First-principles data

We ran r2SCAN on L12 Pt3Pb [Pm-3m] and found that its a-axis length is 4.093 Å, its mass per unit volume is 19.18 g cm⁻³, its mean NN distance is 2.895 Å and its mean Pt–neighbor distance (12 nearest neighbors) is 2.895 Å. In experiments on it, a = 4.058 Å (L1_2).